Calculated properties

formula & system & method & remark & result \\
\hline
bare CoSi2(111), ending in a Si-Co-Si trilayer & surface Co atom (bonded to 7 Si, and to B of the adsorbate; 0.4 Å below the adsorbate-free surface's top heavy atom) beside reacted BF3 (split into BF2 (on Co) and F (on Si)), coverage 0.91 per nm² & r2SCAN on r2SCAN+rVV10 geometries & other products may be lower & ground-state q$_{Bader}$(Co) -1.00 e; Bader charge on core-ionised Co, counting the hole's positive charge -0.74 e \\
bare (0001)-oriented cobalt surface & surface Co atom (bonded to 9 Co, and to C and O of the adsorbate; level with the adsorbate-free surface's top heavy atom; one of 3 alike) beside intact adsorbed Mo(CO)6, surface coverage 1.19 nm⁻² & r2SCAN on r2SCAN+rVV10 geometries & at best metastable, as a reacted form is lower & ground-state q$_{Bader}$(Co) 0.17 e; Bader charge on core-ionised Co, counting the hole's positive charge 0.05 e; local spin moment m$_{s}$(Co) in the ground state 1.70 μ_B; Co atomic spin moment (core-hole state) 0.44 μ_B \\